DFT results

DFT (PBEsol) predicts that FePtNi(112̄0) surface (space group P3m1) (4.0 Å film) has a vacuum work function of 4.8 eV.
BLYP predicts that the (110) surface of δ-TiH2 (space group Fm-3m) (10.8 Å film) has a vacuum work function of 3.0 eV.
DFT (PBE) gives NaCl-type cadmium telluride(110) surface (8.6 Å film) a vacuum work function of 4.8 eV. Experimentally, CdTe (F-43m) has a work function of 5.5 eV (p-type, approximate).
DFT (PBE) predicts that a 2D sheet of TiMoTe₃Se has a vacuum work function of 4.8 eV.
DFT (r2SCAN) gives marcasite chromium diantimonide(010) surface (3.4 Å film) (remark: not the ground state) a vacuum work function of 4.8 eV.
DFT (PBEsol) gives gamma titanium aluminide(110) surface (5.9 Å film) a vacuum work function of 4.1 eV.
PBE+D3(BJ) gives a 2D sheet of NbWSe₄ (space group C2/m) (2 layers) a vacuum work function of 5.4 eV.
DFT-LDA gives a 2D sheet of alpha-titanium trichloride (2 layers) a vacuum work function of 5.3 eV.
DFT (r2SCAN) gives IrCuAl₄(100) surface (space group I422) (12.1 Å film) a vacuum work function of 4.3 eV.
DFT (PBEsol) predicts that PdNi₄(001) surface (space group C2/m) (10.6 Å film) has a vacuum work function of 4.8 eV.
PW91 predicts that FeCoPd₂(110) surface (space group Pmmm) (8.8 Å film) has a vacuum work function of 4.7 eV.
DFT (PBE) predicts that LuAuGe(112̄0) surface (space group P6₃mc) (8.9 Å film) has a vacuum work function of 4.0 eV.
DFT (PBEsol) predicts that Ni₃Sn₂Bi₂(001) surface (space group C2/m) (10.4 Å film) has a vacuum work function of 4.2 eV.
DFT (PBE) gives InPb₄Te₅(110) surface (space group I4/mmm) (9.6 Å film) a vacuum work function of 4.3 eV.
DFT (PBE) gives MnCuInAl(110) surface (space group P4mm) (8.4 Å film) a vacuum work function of 4.4 eV.
DFT (r2SCAN) predicts that the (010) surface of orthorhombic NiGe (space group Pnma) (3.5 Å film) has a vacuum work function of 5.0 eV.
DFT-LDA gives a 2D sheet of GeSSe (space group P3m1) (2 layers) (remark: doubtful) a vacuum work function of 5.9 eV.
DFT (PBEsol) predicts that a (001) slab of Ta₂C (tantalum hemicarbide) (space group Pbcn) (8.1 Å film) has a vacuum work function of 3.7 eV.
DFT (PBEsol) gives a thin film exposing the (111) face of LiAu₃ (about 9 Å thick, with Hg for the outermost Au) (remark: doubtful) a vacuum work function of 4.5 eV.
DFT (PBEsol) gives the (111) surface of Ta3Cu (space group Pm-3m) (4.6 Å film) a vacuum work function of 4.6 eV.
r2SCAN+rVV10 predicts that the (001) surface of rock-salt YSb (space group Fm-3m) (9.2 Å film) (remark: doubtful) has a vacuum work function of 3.8 eV.
DFT-LDA predicts that the (10-10) surface of NiAs-type VP (space group P63/mmc) (10.9 Å film) (remark: doubtful) has a vacuum work function of 5.0 eV.
DFT (PBEsol) predicts that fcc palladium(001) surface (9.7 Å film) has a vacuum work function of 5.2 eV. When Pd (Fm-3m) is measured, the work function is 5.22 eV (polycrystal, photoelectric effect).
DFT-LDA predicts that TaNb₂CN₂(010) surface (space group Immm) (4.4 Å film) has a vacuum work function of 3.6 eV.
DFT (PBE) gives Ni₂GaAl₂(112̄0) surface (space group P3m1) (8.0 Å film) a vacuum work function of 4.7 eV.
MS2 gives a sheet of TaMoSe4 (space group Cm) (2 layers) a vacuum work function of 5.6 eV.
DFT (PBEsol) predicts that the (100) surface of Co2ZrSi2 (space group I4/mmm) (3.7 Å film) has a vacuum work function of 4.7 eV.
DFT (PBE) gives a 2D sheet of HfTaS₂TeSe a vacuum work function of 4.8 eV.
RPBE predicts that Li₃Ag(0001) surface (space group P6₃/mmc) (11.6 Å film) has a vacuum work function of 3.3 eV.
DFT (PBE) gives a thin film exposing the (010) face of Ca₂AgSi (about 8 Å thick (on the ordered crystal's own axes)) a vacuum work function of 3.0 eV.
DFT (PBE) predicts that L10 PdZn(101) surface (4.4 Å film) has a vacuum work function of 4.5 eV.
RPBE predicts that Hf₂TaNbC₄(110) surface (space group P4/mmm) (11.4 Å film) has a vacuum work function of 3.1 eV.